Crystal & Symmetry & Case & Theory & Charge-state +1 formation energy (E$_F$ at the VB maximum) [eV] \\
\hline
Al$_3$BC$_3$ & No. 185 & C-on-B antisite defect, site 4b at 1/3 2/3 0.26, in the growth that favours it most & r2SCAN with HSE06 band edges & -0.22 \\